Computed values

compound  symmetry  system  method  remark  result
HCN/NiSi(010) (Ni/Si-terminated, axis convention b < a < c)  -  -  detailed balance with unit sticking on optB88-vdW//rev-vdW-DF2  the same calculation in rev-vdW-DF2 missed its lab check on binding energies  log10(k_des/s⁻¹) at 200 °C -1.2; log10(k_des/s⁻¹) at 300 °C 1.9; log10(k_des/s⁻¹) at 400 °C 4.1
a-HfO2 slab with 6.7 surface OH per nm²  -  MoF6 adsorbed, supercell area of 1.19 nm²  r2SCAN+rVV10  includes a rearrangement of the surface; one patch of a glass that a learned potential made  adsorption-induced dipole moment per cell, positive if its positive end points away from the surface -0.25 e Å; vibrational zero-point term in the adsorption energy 0.09 eV; entropy change upon adsorption within the harmonic approximation, T = 250 °C, p = 1 bar -181 J/(mol K)
amorphous In-Ga-Zn oxide (In:Ga:Zn = 2:1:3)  -  Zn atom (neighbours O at 1.92, 1.95, 2.01 and 2.10 Å; H at 1.74 Å; nearest metal Zn at 2.64 Å; 1.74 Å from the defect) at interstitial H (charge 0; as H on metal; nearest metals Zn at 1.6 Å, Zn at 1.7 Å, Zn at 1.9 Å, Zn at 3.2 Å and Zn at 3.2 Å)  r2SCAN meta-GGA  a learned potential made the glass; the structure isn't a minimum in HSE06; this form is never the stable one in HSE06  s-channel spin population in the atom's projector augmented-wave sphere -0.010 electrons; p component of the local spin magnetization in the PAW sphere -0.008 electrons; net spin of d character in the atom's projector augmented-wave sphere 0.073 electrons
gas-phase reaction Ge(NMe2)4 + H2S → Ge(NMe2)3(SH) + HNMe2  -  -  r2SCAN-D4//PBE0-D3(BJ)  not checked against measurements; the barrier from the reactants' complex may be much higher  one-step activation enthalpy at 298 K relative to the separated reactants 47.8 kJ mol⁻¹
Cu  Fm-3m, cubic  Re substituting for Cu at the unstable stacking fault for 1/6[11-2] slip on (111)  RPBE on r2SCAN geometries  not checked against measurements  segregation energy at the site closest to the fault plane (negative = bound) 0.048 eV; segregation energy at the lowest-energy site near the fault (negative = bound) -0.007 eV
GaN  P63mc  extrinsic stacking fault on (0001), repeated every 54 Å  HSE06 on r2SCAN geometries  -  computed bandgap of the fault-free crystal 3.214 eV
alpha-GeSe  Pnma  interstitial Ru  r2SCAN+rVV10 with HSE06 band edges  a lower state may be missing; a further charge may be stable  highest stable charge state 2 e; minimum stable charge q_min -2 e
dimerized Si(100) (2×1) fully covered by NH2/H pairs, one per dimer, with the NH2 groups in line along one side of the row  -  Hf atom (bonded to 4 Cl, and to 2 N of the surface) of intact adsorbed HfCl4, adsorbate coverage of 0.85 per nm²  r2SCAN on r2SCAN+rVV10 geometries  -  ground-state Bader charge of Hf 2.42 e
the gas-phase reaction Si(nBu)Cl3 → SiHCl3 + C4H8  -  C4H8: 1-butene  transition-state theory on r2SCAN-D4//PBE0-D3(BJ)  not checked against measurements  log10 k∞ (s⁻¹) at 200 °C -20.2; log10 k∞ (s⁻¹) at 300 °C -14.4; log10 k∞ (s⁻¹) at 400 °C -10.2
wurtzite AlN  P63mc  Zn on Al's site next to a vacancy of N, in its lowest form at each charge  HSE06 hybrid DFT  not checked against measurements  Ω_rel at q = 0 1.0 Å³; biaxial strain coefficient of the formation energy, (001) plane, tensile strain positive, charge state q = 0 -9 meV/%; strain sensitivity of the defect formation energy under [100] uniaxial tensile stress, signed minimum over orientations (q = 0) -10 meV/%; strain sensitivity of the defect formation energy under [100] uniaxial tensile stress, signed maximum over orientations (q = 0) 0 meV/%
GaN (space group P63mc) doped with 2.7×10²¹ cm⁻³ Te (6.25% of the N sublattice)  -  periodically repeated neutral dopants, lattice constants fixed at the undoped r2SCAN values, no SOC  HSE06 on r2SCAN geometries  not checked against measurements; its carriers are neither clearly free nor bound; the valence band edge is ill-defined  shift of the lowest VBM sublevel (doped − undoped) -0.313 eV; share of the valence-band-edge spectral weight in the lowest split level 65 %; energy shift upon doping of the second-lowest component of the split valence band maximum 1.266 eV; weight of the second-lowest split VBM level in the spectral function 24 %
bare (111) face of rhodium  -  MoCl5 adsorbed, supercell area of 0.99 nm²  transition-state theory on r2SCAN+rVV10  r2SCAN+rVV10's magnetism here may be an artefact  activation energy of non-dissociative desorption at 250 °C (Arrhenius) 4.99 eV; log10 of the prefactor of molecular desorption in s⁻¹ at 250 °C 18.3; log10 of the molecular desorption rate constant in s⁻¹ at 150 °C -41.2; log10 of the molecular desorption rate constant in s⁻¹ at 250 °C -29.8; log10 of the molecular desorption rate constant in s⁻¹ at 350 °C -22.1; log10 of the molecular desorption rate constant in s⁻¹ at 450 °C -16.6
CH3CH(CH3)NCHCH3* → CH3CH(CH3)NCCH3* + H* on the Si-terminated CoSi2(111) surface  -  -  harmonic transition-state theory on optB88-vdW//rev-vdW-DF2  the same calculation in rev-vdW-DF2 missed its lab check on barriers; the barrier may be too low, as DFT didn't follow the whole path  base-10 logarithm of the forward reaction rate constant in s⁻¹ at 200 °C 8.3; base-10 logarithm of the forward reaction rate constant in s⁻¹ at 300 °C 9.3; base-10 logarithm of the forward reaction rate constant in s⁻¹ at 400 °C 9.9; log10 of the site-normalized backward rate constant in s⁻¹ at unit coverages, 300 °C 4.6; log10 of the reaction probability per gas-surface collision at 300 °C -0.1
amorphous indium-gallium oxide (1:2 In:Ga)  -  In atom (neighbours O at 2.06, 2.09, 2.10, 2.14 and 2.22 Å; nearest metal Ga at 3.13 Å; 2.52 Å from the defect) at interstitial H (charge 0; as H on metal; nearest metals Ga at 2.1 Å, Ga at 2.5 Å, In at 2.5 Å, Ga at 2.6 Å and Ga at 3.1 Å)  HSE06 on r2SCAN geometries  a learned potential made the glass; this form is never the stable one in HSE06  s-channel spin population in the atom's projector augmented-wave sphere -0.004 electrons; p component of the local spin magnetization in the PAW sphere -0.004 electrons; net spin of d character in the atom's projector augmented-wave sphere 0.001 electrons
bare, unpassivated (001) surface of the C54 polymorph of TiSi2  -  surface Ti atom (bonded to 8 Si, and to Cl of the adsorbate; level with the adsorbate-free surface's top heavy atom; one of 3 alike) beside reacted SiHCl3 (split into Cl2HSi (on Si and Ti) and Cl (on Ti)), adsorbate coverage of 0.64 per nm²  PBEsol ΔSCF on r2SCAN+rVV10 geometries  its lab check passed, but had no case like this; the thin slab distorts; the surface is metastable, as it has a lower form; its calibration, in a metal, may not carry over; other products may be lower  Ti 2p3/2 binding energy (referenced to the Fermi level, calibrated to one measured line) 453.89 eV
the La adatom on Si-terminated ThSi2-type LaSi2(101)  -  ideal cut  PBEsol + transition-state theory with r2SCAN vibrations  the same calculation in r2SCAN missed its lab check on pure metals' adatoms; its lowest form is Si vacancy plus Si adatom plus La adatom; a lower path may exist; a lower form of the defect may exist; another, rearranged cut of this plane is lower; this ideal face wouldn't be stable in equilibrium  log10 of the defect diffusion coefficient in cm²/s at 300 °C perpendicular to [010] -23.4; log10 of the surface mass-transport diffusivity δD (cm³/s) at 100 °C across [010], stoichiometric crystal -45.6; log10 of the surface mass-transport diffusivity δD (cm³/s) at 300 °C across [010], stoichiometric crystal -33.0; log10 of the surface mass-transport diffusivity δD (cm³/s) at 400 °C across [010], stoichiometric crystal -29.4